First-principles data

trigonal PNO [P3₂, no. 145] by r²SCAN0 (remark: doubtful: it includes the strain energy of another functional's geometry) → relative total energy (I212121 phase taken as zero) 24.26 meV per atom